Simulation summary

| Formula | System | Theory | Remark | Result |
|---|---|---|---|---|
| vinyltrimethylsilane adsorbed on bare Cu(111) | adsorbed without dissociation, 1.14/nm² | rev-vdW-DF2 | - | shortest C(adsorbate)-Cu(surface) bond length 2.21 Å |
| HfCp2Me2 adsorbed on bare Cu2O(111) | adsorbed without dissociation, 0.81/nm² | r2SCAN+rVV10 | the surface is metastable, as it has a lower form; at best metastable, as a reacted form is lower in r2SCAN+rVV10 | shortest C(adsorbate)-Cu(surface) bond length 2.13 Å; shortest H(adsorbate)-Cu(surface) bond length 1.87 Å; largest change in d(Hf–C) from the free to the adsorbed molecule 0.075 Å; largest change in d(C–H) from the free to the adsorbed molecule 0.020 Å |